Simulation summary

* W3V4 in I4/mmm: r2SCAN meta-GGA formation energy -0.06 eV per atom
* Mo4N3 in Imm2, (001) surface: DFT (PBEsol) surface energy 2.65 J/m²